Simulation summary

At the DFT-r2SCAN level, a Sc-for-Ca substitution (Sc$_\text{Ca}$) (6-fold site) in Cu$_{2}$Ca$_{3}$ (space group No. 127) (on 1 of 18 sublattice sites) shows an electronic DOS in a window of about ±0.4 eV centered on the Fermi energy of 0.674 states/eV per atom.

According to DFT-PBEsol, a Zr-for-Ta substitution (Zr$_\text{Ta}$) (10-fold site) in RuTa$_{2}$Si$_{2}$ (space group No. 12) (on 1 of 12 sublattice sites) has an electronic DOS in a window of about ±0.4 eV centered on the Fermi energy of 0.479 states/eV per atom.

At the GFN1-xTB (tight binding) level, Ge6SiC (space group R3m) shows an electronic DOS in a window of about ±0.4 eV centered on the Fermi energy of 0.159 states/eV per atom.

At the WC level, a Pt-for-Cu substitution (Pt$_\text{Cu}$) in Al$_{4}$CuCo$_{3}$ (space group No. 10) (on 1 of 4 sublattice sites) shows an electronic DOS in a window of about ±0.4 eV centered on the Fermi energy of 0.574 states/eV per atom.

At the DFT-PBEsol level, Cu$_{4}$NaS$_{4}$ (space group No. 164) shows an electronic DOS in a window of about ±0.4 eV centered on the Fermi energy of 0.264 states/eV per atom.

According to WC, Au$_{3}$Ag$_{5}$Hf$_{2}$ (space group No. 38) has an electronic DOS in a window of about ±0.4 eV centered on the Fermi energy of 0.495 states/eV per atom.

At the DFT-r2SCAN level, neutral antisite Fe on the Co sublattice (Fe$_\text{Co}$) in Ni$_{2}$CoFe (space group No. 123) (32-atom host supercell) shows an electronic DOS in a window of about ±0.4 eV centered on the Fermi energy of 0.557 states/eV per atom, a spin polarisation of the electronic states near the Fermi level of -51.73 %, a net magnetic moment of the simulation cell (spin only) of 47.88 μ_B and a largest local magnetic moment (spin contribution) of 2.966 μ_B.

According to DFT-HSE06, an In-for-Al substitution (In$_\text{Al}$) (next to 4 Al and 8 Ta) in Al$_{3}$Ta$_{5}$ (space group No. 65) (on 1 of 12 sublattice sites) has an electronic DOS in a window of about ±0.4 eV centered on the Fermi energy of 0.438 states/eV per atom.